When Si on C's site near the interface of nitrided SiO2 on the polar faces of 4H-SiC (3.1 Å into the 4H-SiC from interface 2, the C face, (000-1), of 4H-SiC against nitrided SiO2, at a site bonded to 4 Si) is calculated with HSE (remark: one site in one model; a metastable level; includes a wider rearrangement of the stack; not converged with the cell's size; this method missed its lab check), the ε(+4/+3) − E_VBM, 4H-SiC is 0.29 eV, the E_C − ε(+4/+3) of 4H-SiC is 2.85 eV, the E(+4/+3) − E_V, with E_V of amorphous SiO2 is 2.59 eV and the CTL (+4/+3) depth below the a-SiO2 CBM is 4.88 eV.